Within r²SCAN, Cr1 Pt8 V2 (space group C2/m, no. 12) is found to have an asymmetry parameter η of the V EFG tensor of 0.42.